Calculated properties

At the r²SCAN+rVV10 level, a surface O atom (bonded to 4 Zn; 1.0 Å below the surface's top heavy atom; one of 8 alike) of wurtzite (B4) ZnO with a bare (10$\bar{1}$0) surface shows a length of the shortest oxygen–zinc bond of 1.91 Å and a longest O–Zn bond of 2.02 Å.
At the r²SCAN+rVV10 level, a surface O atom (bonded to 2 Zn, and to Hf of the adsorbate; 0.2 Å below the adsorbate-free surface's top heavy atom) beside the adsorbed product of the step O-H* + O-HfCl3* → (O)2HfCl2* + HCl (earlier: HfCl4 binds at O-H and loses Cl as HCl) on amorphous InGaZnO$_{4}$ bearing 6.9 OH groups per square nanometer (at a coverage of 0.86/nm²) (remark: one small patch, and a learned potential made the glass; the surface is metastable, as it has a lower form; the product may have lower forms) shows a length of the shortest oxygen–zinc bond of 1.95 Å, a longest O–Zn bond of 1.99 Å and a length of the O-Hf bond to the adsorbed species of 1.93 Å.